Calculated properties

Crystal  Symmetry  Case  Functional  Remark  Result
gaseous GaCl2(NMe2)  -  name: dichloro(dimethylamido)gallium  ωB97M-V without VV10//ωB97X-D3(BJ)  not checked against measurements  mean static electronic polarisability 13.3 Å^3
Ru(CH2CHCHCH2) + O → Ru(CH2CHCHCH) + OH reaction with all species adsorbed on Ru(10-11)  -  -  optB88-vdW//rev-vdW-DF2  the same calculation in rev-vdW-DF2 missed its lab check  activation energy relative to the separately adsorbed reactants 1.45 eV
an O vacancy with added H near the interface of amorphous Al2O3 on amorphous InGaZnO4  -  1.4 Å into the amorphous Al2O3 from interface 2  r2SCAN meta-GGA  one site in one model; a nearby site is lower; a lower state of another sort isn't counted; a lower structure may be missing; the passivant doesn't stay bonded at the defect; includes a wider rearrangement of the stack; its depth differs with its charge; not checked against measurements  Eb (positive if bound) vs. interstitial H 5.2 Å into amorphous Al2O3, EF at the valence band maximum of amorphous InGaZnO4 -0.22 eV; H dissociation energy to interstitial H 5.2 Å into a-Al2O3, EF at mid-gap of a-InGaZnO4 -0.22 eV; Eb(H) referenced to H interstitial 5.2 Å inside a-Al2O3, bound > 0, EF = EC of a-InGaZnO4 -0.22 eV
glassy InGaZnO4  -  In atom (bonded to 5 O; 2.80 Å from the defect) at an O vacancy holding two H (charge +2; as one H on metal and a hydroxyl; the missing O was bonded to 1 In and 2 Ga; nearest metals Ga at 1.9 Å, Ga at 2.1 Å, In at 2.3 Å, Zn at 2.9 Å and Zn at 3.1 Å)  LAK on r2SCAN geometries  such values missed their lab check, which had only other elements; a learned potential made the glass; includes a lasting rearrangement of the glass  ¹¹⁵In nuclear quadrupole coupling constant (C_Q) -254 MHz
first intermediate in the aqueous cleavage of the Si-H bond of Si(SiH3)(SnH3)(OH)-H (a cluster model of SiGeSn) by OH⁻  -  3 further explicit waters, etchant at 1 mol/L, associative path; at this point: adduct  ωB97M-V/SMD//B3LYP-D4  -  Wiberg bond index (WBI) for the Si-H bond to the departing group 0.75; partial charge on the central Si from IAO population analysis 0.81 e; IAO partial charge of the leaving hydrogen atom -0.28 e
gas-phase reaction AlH2(CH3CH(CH3)O) → AlH2(CH3) + CH3CHO  -  -  transition-state theory on r2SCAN-D4//PBE0-D3(BJ) with Lindemann falloff  the same calculation in ωB97M-V missed its lab check on main-group rates; the saddle lies below the separated products  log10 of the rate constant in s⁻¹ at 300 °C in 100 Pa of N2 0.5
cubic aluminum antimonide  #216  (111) coherent twin boundary, rotation twin, n = 10×10²⁰ cm⁻³  r2SCAN meta-GGA  not checked against measurements  fault energy per unit area 10.1 mJ/m²
zinc-blende boron phosphide  #216  Ta_B  r2SCAN with HSE06 band edges  a charge may not be stable  E_ZPL (electron capture, initial charge +1) 1.26 eV
amorphous HfO2 film surface with an areal OH density of 6.7/nm²  -  reaction O-H* + HfCp2Me2 → O-Hf(C5H5)Me2* + CpH (HfCp2Me2 = bis(cyclopentadienyl)dimethylhafnium) at a full inhibitor layer of acetylacetone (enol) (bound by Hacac + OH* → C5H7O2* + H2O; 3.3 per nm²), in-plane cell area 1.19 nm²  optB88-vdW//r2SCAN+rVV10  not checked against measurements; from a constrained structure, not a true saddle; one patch of a glass that a learned potential made  ΔETS (vs. separated reactants) 3.33 eV; surface reaction barrier starting from the adsorbed state 4.18 eV; shift of the transition-state energy by the inhibitor, inhibited less uninhibited surface, each at its best site 3.43 eV
bare anatase TiO2(101)  -  -  r2SCAN+rVV10  a thin slab's edges, which may be those of its other face  valence band edge position vs. vacuum -7.73 eV; conduction-band minimum (CBM) referenced to vacuum -4.96 eV
aqueous oxidation of the Si-Si bond of Si(OSiH3)(SiH3)2-SiH3 (a cluster model of silicon under its native oxide) by HO2⁻  -  stepwise oxidative pathway, 1 M etchant, 3 added explicit waters  ωB97M-V/SMD//B3LYP-D4  this method missed its lab check; the change with temperature is unreliable; rough, as its top isn't a saddle  Gibbs free energy barrier at 80 °C (largest rise from the reactants or any preceding minimum) 31.2 kJ mol⁻¹; per-bond log10 TST rate (rate in s⁻¹) for 1 M etchant at T = 80 °C 8.3
gaseous InBr3(CO)  -  name: tribromo(carbonyl)indium  ωB97M-V without VV10//ωB97X-D3(BJ)  -  permanent dipole moment 2.30 D
H_i in a-In2O3  -  simulation cell of 180 atoms, sample ID 1  r2SCAN meta-GGA  a learned potential made the glass; the activation energy is too high, to judge by measurements  macroscopic migration barrier, highest saddle on the easiest long-range path minus deepest-site energy, q = +1 1.21 eV
C6H6 bound to the silicon-terminated (10-11) face of hexagonal-phase MoSi2  -  -  rev-vdW-DF2  -  change in zero-point vibrational energy (ZPVE) upon adsorption 0.02 eV; net QTAIM charge on the adsorbate 0.01 e; ΔΦ upon adsorption (1 adsorbate per 1.07 nm²) -0.25 eV; highest unscaled harmonic adsorbate frequency ω_max 3096 cm⁻¹
a-In–Ga–Zn–O with cation ratio In:Ga:Zn = 1:1:2  -  O atom (bonded to 1 In, 1 Ga and 1 Zn at 1.83 to 2.12 Å), quenched, defect-free, sample ID 5  r2SCAN with semicore states  such values missed their lab check; a learned potential made the glass  ¹⁷O quadrupole coupling constant (C_Q) 5.65 MHz
rearranged form of hydroxylated hexagonal La2O3(0001), with OH, after adsorbing 1.7 HCl per nm²  -  reaction HCl(g) → HCl(surface, split or whole), 1.20 nm² cell  r2SCAN+rVV10  not checked against measurements; a rebuilt layer, which a real surface needn't reach  ΔEr averaged over coverage from 0 to this value -2.37 eV; average reaction energy from 0.8 per nm² to this coverage -2.26 eV
reaction Zr(N(CH3)2)3* → Zr(N(CH3)2)2* + N(CH3)2* on Si-terminated ZrSi2(021) (axes c < a < b)  -  -  optB88-vdW//rev-vdW-DF2  this method puts whole depositions too far uphill  ΔEr (each adsorbed species calculated separately) -0.67 eV
potarite (PdHg)  -  relaxed using the r2SCAN functional  r2SCAN meta-GGA  -  (ρ₀λ)_a, constant mean free path 14.9 ×10⁻¹⁶ Ω m²; product of bulk resistivity and electron mean free path for current along c, with constant mean free path 9.46 ×10⁻¹⁶ Ω m²; resistivity × mean free path (constant MFP, based on direction-averaged conductivity) 12.5 ×10⁻¹⁶ Ω m²
initially bare cubic TaN(100), after adsorbing 20.8 F per nm²  -  0.77 nm² cell  r2SCAN+rVV10  a rebuilt layer, which a real surface needn't reach; r2SCAN+rVV10's magnetism here may be an artefact; the slab may be too thin; the starting surface has a lower form  vacuum level relative to the Fermi level 5.84 eV; modification-induced work function change, ΔΦ 2.72 eV
GaEt3 adsorbed on dried amorphous SiO2, with strained, exposed Si and 1.4 free OH per nm²  -  not dissociated, surface concentration 0.69E14 cm-2  RPBE-D3//r2SCAN+rVV10  the same calculation in r2SCAN+rVV10 missed its lab check; one small patch, and a learned potential made the glass; the surface is metastable, as it has a lower form; at best metastable, as a reacted form is lower in r2SCAN+rVV10  energy of adsorption, negative when adsorption is favorable -0.81 eV
gaseous RuF4  -  name: ruthenium tetrafluoride  ωB97X-D3(BJ)  -  center-to-ligand Ru-F separation 1.836 Å; θ_min(F–Ru–F) 91 deg; θ_max(F–Ru–F) 162 deg
anatase TiO2 with 1 Si for Ti in 8 formula units  -  (101) film at +2% biaxial strain, space group Cm  r2SCAN+rVV10  not checked against measurements  effective number of neighbours coordinating silicon 5.9; largest deviation of Si from its ideal lattice site 0.01 Å; largest deviation of O from its ideal lattice site 0.22 Å
tetragonal palladium silver phosphide Pd5AgP  #123  relaxed using the r2SCAN functional  HSE06 + Boltzmann transport with a constant mean free path  the same calculation in r2SCAN missed its lab check  ordinary Hall coefficient for B ∥ a and ωcτ ≪ 1 at 295 K (RH < 0 for electrons) -2.32 ×10⁻¹⁰ m³/C; low-field ordinary Hall coefficient RH at 295 K for B ∥ c -0.095 ×10⁻¹⁰ m³/C; ordinary Hall effect (OHE) coefficient averaged over orientations at 295 K (weak field, negative for electrons) -1.58 ×10⁻¹⁰ m³/C
electron-attachment-induced fragmentation of vapor-phase AlFI into AlI⁻ and neutral F  -  -  r2SCAN-D4//ωB97X-D3(BJ)  not checked against measurements  minimum energy thermochemically required for the reaction at 0 K 4.33 eV
an isolated pair of neutral Sr and Xe atoms  -  lowest electronic state found, positive if the Xe end is positive  scalar-relativistic r2SCAN  -  dipole moment μ at an interatomic distance of 2.4 Å 2.46 D; dipole moment μ at an interatomic distance of 2.6 Å 3.23 D; dipole moment μ at an interatomic distance of 2.8 Å 3.62 D; dipole moment μ at an interatomic distance of 3 Å 3.67 D; dipole moment μ at an interatomic distance of 3.25 Å 3.35 D; dipole moment μ at an interatomic distance of 3.5 Å 2.82 D
polar o-ZrO2 with 12.5% of the cations replaced by Sb and 3.12% of the O sites left vacant as compensation  -  fully relaxed Zr28Sb4O62 supercell, one special quasi-random structure  r2SCAN+rVV10  -  effective number of nearest neighbors of Sb 4.6; mean interatomic distance from Sb to its bonded neighbors 2.139 Å; effective number of nearest neighbors of Zr 6.4; mean interatomic distance from Zr to its bonded neighbors 2.136 Å; effective number of nearest neighbors of O 3.2; mean interatomic distance from O to its bonded neighbors 2.136 Å
gas-phase dissociative ionization e⁻ + NbO(OMe)3 → NbO(OMe)2 + OCH3⁺ (rearranged) + 2 e⁻  -  -  PBE0-D3(BJ)//ωB97X-D3(BJ)  not checked against measurements  minimum energy thermochemically required for the reaction at 0 K 11.80 eV
enol tautomer of acetylacetone on pristine GaN(10-10)  -  coverage 1.01 per nm², reacted: split into C5H7O2 (on Ga) and H (on N), 1 O-H bond opened  ωB97M-V//r2SCAN+rVV10  not checked against measurements; other products may be lower  reactive adsorption energy relative to the gas-phase molecule (negative = exothermic) -3.80 eV
silicon  -  Tl_Si, charge 0, spin 1/2, about C3v symmetry, nucleus: Si with 4 Si at 2.35 to 2.36 Å, 5.82 Å from the atom with the most spin, mean of 3 alike  r2SCAN on HSE06 geometries  probably depends on the cell's size  site spin magnetisation (Voronoi-cell integration) 0.011 electrons
wurtzite GaN co-doped with Ca (8.33% of cation sites) and Si (8.33% of cation sites)  -  (0001) film, biaxial strain ε = +2%, one Ga40Ca4Si4N48 quasirandom cell, no domain walls  DFT-LDA  the same calculation in r2SCAN+rVV10 missed its lab check  d33,f (clamped film, out-of-plane) 3.81 pm/V
heavily doped GaAs (F-43m) with 1.56% substitution of Ga by Cd ([Cd] = 3.4×10²⁰ cm⁻³)  -  periodic neutral impurities, r2SCAN lattice of the undoped host  r2SCAN meta-GGA  the same calculation in HSE06 missed its lab check  SOC-induced change in optical effective mass (undoped host, rigid bands, same hole concentration) 23 %
wurtzite Al0.75Sc0.25N co-doped with Mg (4.17% of cation sites) and Si (4.17% of cation sites)  -  fully relaxed Al32Sc12Si2Mg2N48 supercell, one special quasi-random structure  r2SCAN+rVV10  this method missed its lab check  k_t² 16.2 %